Simulation summary

At the DFT-r2SCAN level, an O atom (bonded to 3 In at 2.10 to 2.11 Å) in amorphous In-Ga-Zn-O (In:Ga:Zn = 10:1:1) (no defects, quench #3) (remark: such values missed their lab check; a learned potential made the glass) shows a quadrupole coupling C_Q of ¹⁷O of -4.75 MHz and a field-gradient asymmetry η of 0.84.

According to LAK on r²SCAN geometries, an O atom (bonded to 3 In and 1 Zn; 3.50 Å from the defect) at interstitial H (charge -1; as H on metal; nearest metals In at 1.8 Å, In at 2.6 Å, In at 2.7 Å, In at 3.0 Å and In at 3.1 Å) in non-crystalline In-Zn oxide of metal composition In:Zn = 5:1 (remark: such values missed their lab check; a learned potential made the glass; usually not the lowest form at this charge; the sign means little, as η is near 1) has a quadrupole coupling C_Q of ¹⁷O of 1.73 MHz.

According to LAK on r²SCAN geometries, an O atom (bonded to 3 Ga and 1 Zn at 1.85 to 2.28 Å) in non-crystalline Ga-Zn oxide of metal composition Ga:Zn = 2:1 (no defects, quench #1) (remark: such values missed their lab check; a learned potential made the glass) has a quadrupole coupling C_Q of ¹⁷O of -3.40 MHz.

According to LAK on r²SCAN geometries, an O atom (bonded to 3 In and 1 Ga; 3.63 Å from the defect) at interstitial H (charge -1; as a hydroxyl; nearest metals In at 2.6 Å, In at 2.6 Å, In at 2.8 Å, Zn at 3.1 Å and In at 3.2 Å) in amorphous In-Ga-Zn-O (In:Ga:Zn = 2:2:1) (remark: such values missed their lab check; a learned potential made the glass; metals trap two of the electrons, and in HSE06 such forms are almost never as stable as charge +1; includes a lasting rearrangement of the glass) has a quadrupole coupling C_Q of ¹⁷O of 3.52 MHz.

At the HSE06 on r²SCAN geometries level, an O atom (bonded to 1 In, 1 Ga and 1 Zn; 3.36 Å from the defect) at an O vacancy holding one H (charge +1; as H on metal; the missing O was bonded to 3 Ga and 1 Zn; nearest metals Ga at 2.1 Å, Zn at 2.2 Å, Ga at 2.4 Å, Ga at 2.5 Å and Ga at 3.1 Å) in amorphous InGaZnO4 of low density (5.53 g/cm³) (remark: such values missed their lab check; a learned potential made the glass; the structure isn't a minimum in HSE06) shows a quadrupole coupling C_Q of ¹⁷O of 4.25 MHz.

According to LAK on r²SCAN geometries, an O atom (neighbours Ga at 1.87 Å (which has 5 O), In at 2.09 Å (4 O), In at 2.19 Å (5 O); 1.52 Å from the defect) at an O vacancy (charge +2; the missing O was bonded to 2 In, 1 Ga and 1 Zn; nearest metals In at 2.1 Å, Zn at 2.4 Å, Ga at 2.4 Å, In at 2.7 Å and In at 3.5 Å) in amorphous In-Ga-Zn-O (In:Ga:Zn = 2:1:1) (remark: such values missed their lab check; a learned potential made the glass; the structure isn't a minimum in HSE06) has a quadrupole coupling C_Q of ¹⁷O of 4.62 MHz and a field-gradient asymmetry η of 0.55.

According to DFT-r2SCAN, an O atom (bonded to 2 In and 1 Ga; to 3 In and 1 Ga without the defect; 2.46 Å from the defect) at an O vacancy (charge +2; the missing O was bonded to 4 In; nearest metals In at 2.3 Å, In at 2.3 Å, In at 2.6 Å, In at 2.6 Å and In at 3.3 Å) in amorphous In-Ga-Zn oxide (In:Ga:Zn = 4:2:3) (remark: such values missed their lab check; a learned potential made the glass; the sign means little, as η is near 1) has a quadrupole coupling C_Q of ¹⁷O of 4.18 MHz and a field-gradient asymmetry η of 0.92.

According to HSE06 on r²SCAN geometries, an O atom (bonded to 4 In; 2.63 Å from the defect) at interstitial H (charge -1; as H on metal; nearest metals In at 1.8 Å, In at 2.3 Å, In at 2.4 Å, Zn at 2.7 Å and In at 3.4 Å) in amorphous In-Ga-Zn-O (In:Ga:Zn = 5:1:3) (remark: such values missed their lab check; a learned potential made the glass; usually not the lowest form at this charge; includes a lasting rearrangement of the glass) has a quadrupole coupling C_Q of ¹⁷O of -1.47 MHz.

According to LAK on r²SCAN geometries, an O atom (bonded to 4 In; 3.84 Å from the defect) at an O vacancy holding two H (charge 0; as two H on metals; the missing O was bonded to 4 In; nearest metals In at 2.0 Å, In at 2.2 Å, In at 2.3 Å, In at 2.6 Å and In at 3.7 Å) in amorphous In2O3 (remark: such values missed their lab check; a learned potential made the glass) has a quadrupole coupling C_Q of ¹⁷O of -2.21 MHz.

At the LAK on r²SCAN geometries level, an O atom (bonded to 2 In and 2 Zn; 3.38 Å from the defect) at an O vacancy holding one H (charge -1; as H on metal; the missing O was bonded to 2 In and 1 Zn; nearest metals Ga at 1.1 Å, Zn at 1.8 Å, Zn at 2.0 Å, In at 3.3 Å and Zn at 3.4 Å) in amorphous In-Ga-Zn-O (In:Ga:Zn = 3:1:1) (remark: such values missed their lab check; a learned potential made the glass; it may ionize in a larger cell; metals trap two of the electrons, and in HSE06 such forms are almost never as stable as charge +1) shows a quadrupole coupling C_Q of ¹⁷O of 2.38 MHz.

According to HSE06 on r²SCAN geometries, an O atom (bonded to 2 In and 2 Ga; 2.89 Å from the defect) at an O vacancy (charge 0; the missing O was bonded to 2 In and 2 Ga; nearest metals Ga at 1.5 Å, In at 1.9 Å, In at 2.3 Å, Ga at 2.5 Å and Ga at 3.4 Å) in non-crystalline In-Ga oxide of metal composition In:Ga = 1:2 (remark: such values missed their lab check; a learned potential made the glass) has a quadrupole coupling C_Q of ¹⁷O of 3.07 MHz.

At the r²SCAN with semicore states level, an O atom (bonded to 1 In and 2 Ga at 1.88 to 2.05 Å) in amorphous In-Ga-Zn oxide (In:Ga:Zn = 2:3:1) (defect-free, quenched sample 2) (remark: such values missed their lab check; a learned potential made the glass) shows a quadrupole coupling C_Q of ¹⁷O of 6.58 MHz.

According to LAK on r²SCAN geometries, an O atom (bonded to 2 In and 1 Zn at 1.93 to 2.13 Å) in non-crystalline In-Zn oxide of metal composition In:Zn = 1:1 (no defects, quench #3) (remark: such values missed their lab check; a learned potential made the glass) has a quadrupole coupling C_Q of ¹⁷O of 4.92 MHz.

According to DFT-r2SCAN, an O atom (bonded to 3 Ga; 3.97 Å from the defect) at interstitial H (charge -1; as H on metal; nearest metals Ga at 1.6 Å, Ga at 2.1 Å, Ga at 2.8 Å, Ga at 2.8 Å and Ga at 3.5 Å) in amorphous Ga2O3 (remark: such values missed their lab check; a learned potential made the glass; usually not the lowest form at this charge) has a quadrupole coupling C_Q of ¹⁷O of 6.61 MHz and a field-gradient asymmetry η of 0.20.

According to HSE06 on r²SCAN geometries, an O atom (bonded to 1 In and 3 Zn at 2.01 to 2.16 Å) in non-crystalline In-Zn oxide of metal composition In:Zn = 1:3 (no defects, quench #1) (remark: such values missed their lab check; a learned potential made the glass) has a quadrupole coupling C_Q of ¹⁷O of 2.05 MHz.

According to HSE06 on r²SCAN geometries, an O atom (bonded to 1 Ga and 2 Zn; to 1 Ga and 3 Zn without the defect; 2.71 Å from the defect) at an O vacancy (charge +2; the missing O was bonded to 1 Ga and 2 Zn; nearest metals Zn at 1.9 Å, Zn at 2.1 Å, Ga at 2.6 Å, Ga at 3.1 Å and Zn at 3.2 Å) in amorphous In-Ga-Zn-O (In:Ga:Zn = 1:1:2) (remark: such values missed their lab check; a learned potential made the glass) has a quadrupole coupling C_Q of ¹⁷O of -3.07 MHz.

According to HSE06 on r²SCAN geometries, an O atom (bonded to 4 In; 3.15 Å from the defect) at an O vacancy holding one H (charge +1; as H on metal; the missing O was bonded to 2 In, 1 Ga and 1 Zn; nearest metals In at 2.0 Å, In at 2.2 Å, Ga at 2.3 Å, Zn at 2.9 Å and Ga at 3.3 Å) in amorphous In-Ga-Zn-O (In:Ga:Zn = 3:1:2) (remark: such values missed their lab check; a learned potential made the glass) has a quadrupole coupling C_Q of ¹⁷O of 1.17 MHz.

At the DFT-r2SCAN level, an O atom (bonded to 1 Ga and 2 Zn; 2.88 Å from the defect) at an O vacancy holding one H (charge -1; as H on metal; the missing O was bonded to 1 Ga and 3 Zn; nearest metals Zn at 1.4 Å, Zn at 1.9 Å, Zn at 2.0 Å, Ga at 2.3 Å and Zn at 3.3 Å) in non-crystalline Ga-Zn oxide of metal composition Ga:Zn = 1:5 (remark: such values missed their lab check; a learned potential made the glass; it may ionize in a larger cell; metals trap two of the electrons, and in HSE06 such forms are almost never as stable as charge +1) shows a quadrupole coupling C_Q of ¹⁷O of 3.22 MHz and a field-gradient asymmetry η of 0.72.

According to LAK on r²SCAN geometries, an O atom (bonded to 4 Zn; 3.12 Å from the defect) at interstitial H (charge -1; as H on metal; nearest metals Zn at 1.6 Å, Zn at 1.7 Å, Ga at 2.3 Å, Zn at 2.9 Å and Zn at 3.0 Å) in amorphous In-Ga-Zn oxide (In:Ga:Zn = 1:3:6) (remark: such values missed their lab check; a learned potential made the glass; usually not the lowest form at this charge) has a quadrupole coupling C_Q of ¹⁷O of 2.23 MHz.

At the HSE06 on r²SCAN geometries level, an O atom (bonded to 4 In; 3.42 Å from the defect) at an O vacancy (charge +2; the missing O was bonded to 3 In and 1 Zn; nearest metals In at 2.4 Å, In at 2.6 Å, Zn at 2.6 Å, In at 2.7 Å and In at 3.3 Å) in amorphous In-Ga-Zn-O (In:Ga:Zn = 4:1:1) (remark: such values missed their lab check; a learned potential made the glass) shows a quadrupole coupling C_Q of ¹⁷O of 1.79 MHz.

At the HSE06 on r²SCAN geometries level, an O atom (bonded to 3 In and 1 Ga at 1.97 to 2.30 Å) in non-crystalline In-Ga oxide of metal composition In:Ga = 3:1 (no defects, quench #2) (remark: such values missed their lab check; a learned potential made the glass) shows a quadrupole coupling C_Q of ¹⁷O of 2.40 MHz.

According to HSE06 on r²SCAN geometries, an O atom (bonded to 2 In and 1 Zn; 3.11 Å from the defect) at an O vacancy (charge +2; the missing O was bonded to 4 In; nearest metals In at 1.7 Å, In at 2.1 Å, In at 2.3 Å, In at 2.5 Å and Zn at 3.2 Å) in amorphous In-Ga-Zn-O (In:Ga:Zn = 5:1:6) (remark: such values missed their lab check; a learned potential made the glass; includes a lasting rearrangement of the glass) has a quadrupole coupling C_Q of ¹⁷O of 3.09 MHz.

At the HSE06 on r²SCAN geometries level, an O atom (of a hydroxyl; neighbours Ga at 1.87 Å (which has 4 O), Zn at 1.98 Å (4 O); H at 0.987 Å; 0.99 Å from the defect) at interstitial H (charge +1; as a hydroxyl; nearest metals Zn at 2.4 Å, Ga at 2.4 Å, In at 2.4 Å, Ga at 2.8 Å and In at 2.8 Å) in amorphous In-Ga-Zn-O (In:Ga:Zn = 1:2:1) (remark: such values missed their lab check; a learned potential made the glass) shows a quadrupole coupling C_Q of ¹⁷O of -4.94 MHz and a field-gradient asymmetry η of 0.76.

At the HSE06 on r²SCAN geometries level, an O atom (bonded to 2 In and 1 Ga; 3.18 Å from the defect) at interstitial H (charge +1; as a hydroxyl; nearest metals Zn at 2.5 Å, In at 2.5 Å, Ga at 2.5 Å, Zn at 2.6 Å and In at 2.7 Å) in amorphous In-Ga-Zn-O (In:Ga:Zn = 1:3:2) (remark: such values missed their lab check; a learned potential made the glass) shows a quadrupole coupling C_Q of ¹⁷O of 3.94 MHz.

According to LAK on r²SCAN geometries, an O atom (bonded to 1 In and 2 Ga; 2.85 Å from the defect) at an O vacancy (charge +2; the missing O was bonded to 2 In and 2 Ga; nearest metals In at 2.2 Å, Ga at 2.2 Å, Ga at 2.3 Å, In at 2.4 Å and In at 3.0 Å) in amorphous In-Ga-Zn-O (In:Ga:Zn = 3:2:1) (remark: such values missed their lab check; a learned potential made the glass; includes a lasting rearrangement of the glass) has a quadrupole coupling C_Q of ¹⁷O of 4.16 MHz.